The recoil ejection of F from the surface of monoclinic HfO2(001) after fluorination, with 7.6 bridging F per nm² (single trajectory, 13.85 eV given to the F on top of the slab (2 F-Hf bonds to the surface), directed 50° off the outward normal along a random unobstructed azimuth, 1.06 nm² lateral cell, 0 K) was studied in r2SCAN molecular dynamics, where its net upward shift of the fluorine atom 6.95 fs into the trajectory equals 0.51 Å, its net upward shift of the fluorine atom 14.51 fs into the trajectory equals 1.01 Å, its net upward shift of the fluorine atom 22.83 fs into the trajectory equals 1.50 Å, its net upward shift of the fluorine atom 32.76 fs into the trajectory equals 2.04 Å, its net upward shift of the fluorine atom 43.23 fs into the trajectory equals 2.55 Å and its net upward shift of the fluorine atom 54.14 fs into the trajectory equals 3.03 Å.
The recoil ejection of F from the surface of m-ZrO2(-111) surface, modified from bare by replacing O with 2 F (0.8 nm⁻²) (8.194 eV F recoil perpendicular to and away from the surface, site 0.18 Å below the outermost atom, 2 F–Zr surface bonds, cell area 1.33 nm², 0 K, one run) was studied in r2SCAN molecular dynamics (remark: the fragment may still share charge with the slab where its flight was stopped), where its net upward shift of the fluorine atom 55.68 fs into the trajectory equals 3.54 Å.